Formula; Space group; Case; Functional; Remark; Result
Si-I; -; (Au_Si–Bi_Si) defect complex, charge +1, spin 3/2, about C3v symmetry, nucleus: Si with 4 Si at 2.35 to 2.36 Å, 5.92 Å from the atom with the most spin, mean of 6 alike; PBEsol on HSE06 geometries; "the ground state is unsure; not a gapped ground state in this method"; integrated spin magnetization in the atom's Voronoi volume 0.032 electrons
monoclinic HfO₂; -; (S_O–W_Hf) defect complex, charge -1, spin 3/2, on the O site with 3 Hf at a mean 2.08 Å, about C1 symmetry, nucleus: Hf with 7 O at 1.99 to 2.28 Å, 3.84 Å from the atom with the most spin; DD-PBE0 on HSE06 geometries; -; integrated spin magnetization in the atom's Voronoi volume 0.028 electrons
ordered Hf₀.₅Zr₀.₅O₂; Pc; (N_O–Ta_Hf) defect complex, polar orthorhombic phase, Hf and Zr in alternate (001) planes, charge +1, spin 1/2, on the O site with 2 Hf and 1 Zr at a mean 2.11 Å, about C1 symmetry, nucleus: Ta with 1 N at 2.00 Å and 6 O at 2.01 to 2.17 Å, part of the defect, 2.0 Å from the atom with the most spin; HSE; this charge is never the stable one; "integrated spin magnetization in the atom's Voronoi volume -0.012 electrons; local s-channel spin population (PAW-sphere projection) -0.021 electrons; N_d↑ − N_d↓ in the atom's PAW sphere -0.015 electrons; f-projected spin magnetization within the atom's PAW sphere 0.005 electrons"
monoclinic ZrO₂; -; (F_O–F_O) defect complex, charge +1, spin 1/2, on the O site with 3 Zr at a mean 2.09 Å and the O site with 3 Zr at a mean 2.09 Å, about C1 symmetry, nucleus: Zr with 7 O at 2.07 to 2.30 Å, 3.33 Å from the atom with the most spin; PBEsol on HSE06 geometries; -; integrated spin magnetization in the atom's Voronoi volume 0.058 electrons
C; Fd3̄m; Os_C defect, charge +1, spin 1/2, about D2d symmetry, nucleus: C with 4 C at 1.52 to 1.56 Å, 2.58 Å from the atom with the most spin, mean of 4 alike; r2SCAN on HSE06 geometries; another electronic state than HSE06's; integrated spin magnetization in the atom's Voronoi volume 0.001 electrons
bixbyite Y₂O₃; -; (Si_Y–V_O) defect complex, charge 0, spin 1/2, on the Y site with 6 O at a mean 2.28 Å, about C1 symmetry, nucleus: Si with 2 O at 1.68 to 1.69 Å, part of the defect and with the most spin; DD-PBE0 on HSE06 geometries; this charge is never the stable one; integrated spin magnetization in the atom's Voronoi volume 0.423 electrons
wurtzite AlN; P63mc; Li on Al's site next to Ti on Al's site, charge 0, spin 1/2, about Cs symmetry, nucleus: Ti with 4 N at 1.84 to 1.93 Å, part of the defect, 4.97 Å from the atom with the most spin; PBEsol on HSE06 geometries; -; integrated spin magnetization in the atom's Voronoi volume 0.002 electrons
rutile SnO₂; -; (N_O–N_O) defect complex, charge -1, spin 1/2, about Cs symmetry, nucleus: Sn with 1 N at 2.02 Å and 5 O at 2.08 to 2.10 Å, 4.18 Å from the atom with the most spin, mean of 2 alike; DD-PBE0 on HSE06 geometries; -; integrated spin magnetization in the atom's Voronoi volume 0.000 electrons